Simulation summary

[ωB97M-V//ωB97X-D3(BJ)] O-transfer channel of the gas-phase CuI + N2O reaction leading to CuOI + N2 (remark: spin-contaminated): Eckart tunneling coefficient of the highest-lying TS along the singlet reaction path at 100 °C = 1.4, Eckart tunneling coefficient of the highest-lying TS along the singlet reaction path at 200 °C = 1.2, Eckart tunneling coefficient of the highest-lying TS along the singlet reaction path at 300 °C = 1.2, Eckart tunneling coefficient of the highest-lying TS along the singlet reaction path at 400 °C = 1.1
[ωB97M-V//ωB97X-D3(BJ)] exchange reaction SiH3Br(g) + AlH3(g) → SiH4(g) + AlH2Br(g): Eckart-barrier tunneling enhancement factor at the highest saddle point at 100 °C = 1, Eckart-barrier tunneling enhancement factor at the highest saddle point at 200 °C = 1, Eckart-barrier tunneling enhancement factor at the highest saddle point at 300 °C = 1, Eckart-barrier tunneling enhancement factor at the highest saddle point at 400 °C = 1
[ωB97M-V//ωB97X-D3(BJ)] oxidative addition Pt(CH2CHCH2)2(g) + SiHCl3(g) → PtH(CH2CHCH2)2(SiCl3)(g): Eckart-barrier tunneling enhancement factor at the highest saddle point at 100 °C = 1, Eckart-barrier tunneling enhancement factor at the highest saddle point at 200 °C = 1, Eckart-barrier tunneling enhancement factor at the highest saddle point at 300 °C = 1, Eckart-barrier tunneling enhancement factor at the highest saddle point at 400 °C = 1
[ωB97M-V//ωB97X-D3(BJ)] gas-phase protolytic ligand exchange SiF(CH3)2(N(CH3)2) + HF → SiF2(CH3)(N(CH3)2) + CH4: Eckart-barrier tunneling enhancement factor at the highest saddle point at 100 °C = 1.7, Eckart-barrier tunneling enhancement factor at the highest saddle point at 200 °C = 1.4, Eckart-barrier tunneling enhancement factor at the highest saddle point at 300 °C = 1.2, Eckart-barrier tunneling enhancement factor at the highest saddle point at 400 °C = 1.2
[ωB97M-V//ωB97X-D3(BJ)] gas-phase protolysis TiCpCl2F + HF → TiCpClF2 + HCl: Eckart-barrier tunneling enhancement factor at the highest saddle point at 100 °C = 1.1, Eckart-barrier tunneling enhancement factor at the highest saddle point at 200 °C = 1.1, Eckart-barrier tunneling enhancement factor at the highest saddle point at 300 °C = 1.1, Eckart-barrier tunneling enhancement factor at the highest saddle point at 400 °C = 1
[ωB97M-V//ωB97X-D3(BJ)] the gas-phase oxidative addition Co(CO)2(NO) + HBr → CoHBr(CO)2(NO) (remark: spin-contaminated): Eckart-barrier tunneling enhancement factor at the highest saddle point at 100 °C = 1, Eckart-barrier tunneling enhancement factor at the highest saddle point at 200 °C = 1, Eckart-barrier tunneling enhancement factor at the highest saddle point at 300 °C = 1, Eckart-barrier tunneling enhancement factor at the highest saddle point at 400 °C = 1
[ωB97M-V//ωB97X-D3(BJ)] gas-phase reaction SiHCl2OCH3 + CH3OH → SiCl2(OCH3)2 + H2: Eckart-barrier tunneling enhancement factor at the highest saddle point at 100 °C = 3.9, Eckart-barrier tunneling enhancement factor at the highest saddle point at 200 °C = 2.1, Eckart-barrier tunneling enhancement factor at the highest saddle point at 300 °C = 1.6, Eckart-barrier tunneling enhancement factor at the highest saddle point at 400 °C = 1.4
[ωB97M-V//ωB97X-D3(BJ)] gas-phase reaction Sn(CH3)4 + CH3CH2OH → Sn(CH3CH2O)(CH3)3 + CH4: Eckart-barrier tunneling enhancement factor at the highest saddle point at 100 °C = 3.1, Eckart-barrier tunneling enhancement factor at the highest saddle point at 200 °C = 1.9, Eckart-barrier tunneling enhancement factor at the highest saddle point at 300 °C = 1.5, Eckart-barrier tunneling enhancement factor at the highest saddle point at 400 °C = 1.4
[ωB97M-V//ωB97X-D3(BJ)] gas-phase abstraction Sc(acac)3 + CH3 → Sc(CH3C(O)CHC(CH2)O)(acac)2 + CH4, acac: acetylacetonate: Eckart-barrier tunneling enhancement factor at the highest saddle point at 100 °C = 7.7, Eckart-barrier tunneling enhancement factor at the highest saddle point at 200 °C = 3.3, Eckart-barrier tunneling enhancement factor at the highest saddle point at 300 °C = 2.2, Eckart-barrier tunneling enhancement factor at the highest saddle point at 400 °C = 1.8
[ωB97M-V//ωB97X-D3(BJ)] gas-phase reaction SnH2(CH3)2 + H2 → SnH3(CH3) + CH4: Eckart-barrier tunneling enhancement factor at the highest saddle point at 100 °C = 360, Eckart-barrier tunneling enhancement factor at the highest saddle point at 200 °C = 9, Eckart-barrier tunneling enhancement factor at the highest saddle point at 300 °C = 3.5, Eckart-barrier tunneling enhancement factor at the highest saddle point at 400 °C = 2.3
[ωB97M-V//ωB97X-D3(BJ)] the gas-phase protolysis Al(CH3O)2(CH3) + CH3OH → Al(CH3O)3 + CH4: Eckart-barrier tunneling enhancement factor at the highest saddle point at 100 °C = 1, Eckart-barrier tunneling enhancement factor at the highest saddle point at 200 °C = 1, Eckart-barrier tunneling enhancement factor at the highest saddle point at 300 °C = 1, Eckart-barrier tunneling enhancement factor at the highest saddle point at 400 °C = 1
[ωB97M-V//ωB97X-D3(BJ)] oxidative addition Mo(C6H6)(CO)2(g) + CH3OH(g) → MoH(C6H6)(CH3O)(CO)2(g): Eckart-barrier tunneling enhancement factor at the highest saddle point at 100 °C = 2.1, Eckart-barrier tunneling enhancement factor at the highest saddle point at 200 °C = 1.6, Eckart-barrier tunneling enhancement factor at the highest saddle point at 300 °C = 1.4, Eckart-barrier tunneling enhancement factor at the highest saddle point at 400 °C = 1.2
[ωB97M-V//ωB97X-D3(BJ)] gas-phase protolysis Pt(CH3)3Cp + CH3OH → Pt(CH3O)(CH3)3 + CpH: Eckart-barrier tunneling enhancement factor at the highest saddle point at 100 °C = 1, Eckart-barrier tunneling enhancement factor at the highest saddle point at 200 °C = 1, Eckart-barrier tunneling enhancement factor at the highest saddle point at 300 °C = 1, Eckart-barrier tunneling enhancement factor at the highest saddle point at 400 °C = 1
[ωB97M-V//ωB97X-D3(BJ) (ωB97X-V for some structures)] ligand exchange between WBr5 and SiH3N(CH3)2 to give W(N(CH3)2)Br4 and SiH3Br in the gas phase: Eckart-barrier tunneling enhancement factor at the highest saddle point at 100 °C = 1, Eckart-barrier tunneling enhancement factor at the highest saddle point at 200 °C = 1, Eckart-barrier tunneling enhancement factor at the highest saddle point at 300 °C = 1, Eckart-barrier tunneling enhancement factor at the highest saddle point at 400 °C = 1
[ωB97M-V//ωB97X-D3(BJ)] gas-phase protolysis Pt(MeCp)(CH3)3 + CH3C(O)OH → Pt(CH3C(O)O)(CH3)3 + MeCpH, MeCpH: 1-methylcyclopentadiene: Eckart-barrier tunneling enhancement factor at the highest saddle point at 100 °C = 4.5, Eckart-barrier tunneling enhancement factor at the highest saddle point at 200 °C = 2.5, Eckart-barrier tunneling enhancement factor at the highest saddle point at 300 °C = 1.9, Eckart-barrier tunneling enhancement factor at the highest saddle point at 400 °C = 1.6
[ωB97M-V//ωB97X-D3(BJ)] oxidative addition PtCl2(CO)(g) + HBr(g) → PtHBrCl2(CO)(g): Eckart-barrier tunneling enhancement factor at the highest saddle point at 100 °C = 1, Eckart-barrier tunneling enhancement factor at the highest saddle point at 200 °C = 1, Eckart-barrier tunneling enhancement factor at the highest saddle point at 300 °C = 1, Eckart-barrier tunneling enhancement factor at the highest saddle point at 400 °C = 1
[ωB97M-V//ωB97X-D3(BJ)] gas-phase ligand exchange Cu(acac)2 + Si2H6 → CuH(acac) + CH3C(O)CHC(CH3)OSiH2SiH3, acac: acetylacetonate: Eckart-barrier tunneling enhancement factor at the highest saddle point at 100 °C = 1, Eckart-barrier tunneling enhancement factor at the highest saddle point at 200 °C = 1, Eckart-barrier tunneling enhancement factor at the highest saddle point at 300 °C = 1, Eckart-barrier tunneling enhancement factor at the highest saddle point at 400 °C = 1
[ωB97M-V//ωB97X-D3(BJ)] gas-phase reaction SiH2I2 + (CH3)3CNH2 → SiHI2NHC(CH3)3 + H2: Eckart-barrier tunneling enhancement factor at the highest saddle point at 100 °C = 9.5, Eckart-barrier tunneling enhancement factor at the highest saddle point at 200 °C = 3.2, Eckart-barrier tunneling enhancement factor at the highest saddle point at 300 °C = 2.1, Eckart-barrier tunneling enhancement factor at the highest saddle point at 400 °C = 1.7
[ωB97M-V//ωB97X-D3(BJ)] gas-phase reaction WF5I + HI → WF4I2 + HF: Eckart-barrier tunneling enhancement factor at the highest saddle point at 100 °C = 1.5, Eckart-barrier tunneling enhancement factor at the highest saddle point at 200 °C = 1.3, Eckart-barrier tunneling enhancement factor at the highest saddle point at 300 °C = 1.2, Eckart-barrier tunneling enhancement factor at the highest saddle point at 400 °C = 1.1
[ωB97M-V//ωB97X-D3(BJ)] the gas-phase protolysis Nb(CH3)3Cl2 + HCOOH → Nb(HCOO)(CH3)2Cl2 + CH4: Eckart-barrier tunneling enhancement factor at the highest saddle point at 100 °C = 1.6, Eckart-barrier tunneling enhancement factor at the highest saddle point at 200 °C = 1.3, Eckart-barrier tunneling enhancement factor at the highest saddle point at 300 °C = 1.2, Eckart-barrier tunneling enhancement factor at the highest saddle point at 400 °C = 1.2
[ωB97M-V//ωB97X-D3(BJ)] gas-phase reaction Ti(CH3)Cl3 + N2H4 → Ti(NH2NH)(CH3)Cl2 + HCl: Eckart-barrier tunneling enhancement factor at the highest saddle point at 100 °C = 1, Eckart-barrier tunneling enhancement factor at the highest saddle point at 200 °C = 1, Eckart-barrier tunneling enhancement factor at the highest saddle point at 300 °C = 1, Eckart-barrier tunneling enhancement factor at the highest saddle point at 400 °C = 1
[ωB97M-V//ωB97X-D3(BJ)] gas-phase reaction WOF2I2 + HI → WOFI3 + HF: Eckart-barrier tunneling enhancement factor at the highest saddle point at 100 °C = 1.4, Eckart-barrier tunneling enhancement factor at the highest saddle point at 200 °C = 1.2, Eckart-barrier tunneling enhancement factor at the highest saddle point at 300 °C = 1.1, Eckart-barrier tunneling enhancement factor at the highest saddle point at 400 °C = 1.1
[ωB97M-V//ωB97X-D3(BJ)] the gas-phase silylation Ti(CH3CH(CH3)O)4 + SiH4 → Ti(CH3CH(CH3)O)3(SiH3) + CH3CH(CH3)OH: Eckart-barrier tunneling enhancement factor at the highest saddle point at 100 °C = 2, Eckart-barrier tunneling enhancement factor at the highest saddle point at 200 °C = 1.5, Eckart-barrier tunneling enhancement factor at the highest saddle point at 300 °C = 1.3, Eckart-barrier tunneling enhancement factor at the highest saddle point at 400 °C = 1.2
[ωB97M-V//ωB97X-D3(BJ)] gas-phase reaction SiI2(OCH3)2 + HI → SiI3OCH3 + CH3OH: Eckart-barrier tunneling enhancement factor at the highest saddle point at 100 °C = 1, Eckart-barrier tunneling enhancement factor at the highest saddle point at 200 °C = 1, Eckart-barrier tunneling enhancement factor at the highest saddle point at 300 °C = 1, Eckart-barrier tunneling enhancement factor at the highest saddle point at 400 °C = 1